At the r2SCAN on HSE06 geometries level, C incorporated on the N sublattice next to C incorporated on the N sublattice in w-AlN (charge +3, spin 1/2, about Cs symmetry, nucleus: Al with 3 N at 1.85 to 1.86 Å and 2 C at 2.05 to 2.30 Å, 2.05 Å from the atom with the most spin) shows a quadrupole coupling constant CQ(²⁷Al) of 12.1 MHz and a site spin magnetisation (Voronoi-cell integration) of 0.067 electrons.

At the HSE06 hybrid DFT level, Ca incorporated on the Al sublattice next to C incorporated on the O sublattice in α-Al2O3 (R-3c) (charge 0, spin 1/2, about C1 symmetry, nucleus: Al with 5 O at 1.77 to 2.20 Å and 1 C at 1.94 Å, 1.94 Å from the atom with the most spin) (remark: this charge is never the stable one) shows a quadrupole coupling constant CQ(²⁷Al) of -8.75 MHz, a η_EFG of 0.89, a site spin magnetisation (Voronoi-cell integration) of 0.043 electrons, a spin-up minus spin-down s occupation in the atom's PAW sphere of 0.011 electrons, an atomic p spin population ρp (PAW sphere) of 0.019 electrons and a Nd↑ − Nd↓ in the atom's PAW sphere of 0.011 electrons.